Simulation summary

With r²SCAN, we obtain for the crystalline Mo₃ZrN₄/a-HfO₂ interface, interfacial oxygen 2 nm⁻² (remark: a learned potential made the glass) a vacuum work function of the separated metal slab of 4.777 eV and an unrelaxed work of adhesion of 4.132 J/m^2. Calculations on a bilayer with ZrNBr on top of ZrSe₃ with HSE06 with r2SCAN's spin-orbit shift yield a calculated energy gap of the bottom layer of 1.222 eV and a calculated energy gap of the top layer of 2.579 eV.